{"formula": "aluminum nitride (AlN)", "case": "substitutional C impurity at the N site next to a substitutional Ge impurity at the Al site, charge -1, spin 1/2, about Cs symmetry, nucleus: N with 3 Al at 1.85 to 1.87 Å and 1 Ge at 2.02 Å, 2.02 Å from the atom with the most spin, mean of 2 alike", "xc": "HSE06", "remark": "this charge is never the stable one", "principal component of A(¹⁴N) with the smallest absolute value [MHz]": 64.1, "¹⁴N HFC principal value Aii (second largest in magnitude) [MHz]": 64.3, "principal ¹⁴N hyperfine coupling constant of largest magnitude [MHz]": 82.5, "core spin-polarisation contribution to the ¹⁴N Fermi contact term [MHz]": -5.00}
{"formula": "gallium nitride (GaN)", "case": "substitutional Mn impurity at the Ga site, charge +1, spin 3/2, about Cs symmetry, nucleus: N with 1 Mn at 1.88 Å and 3 Ga at 2.00 to 2.01 Å, 1.88 Å from the atom with the most spin", "xc": "HSE06", "principal component of A(¹⁴N) with the smallest absolute value [MHz]": -0.82, "¹⁴N HFC principal value Aii (second largest in magnitude) [MHz]": -2.30, "principal ¹⁴N hyperfine coupling constant of largest magnitude [MHz]": -8.89, "core spin-polarisation contribution to the ¹⁴N Fermi contact term [MHz]": 2.06}